Simulation summary

formula  symmetry  theory  variation of reflectance R with polarisation at 555 nm [points]
Sr12Nd4O15  Im-3m  r2SCAN  0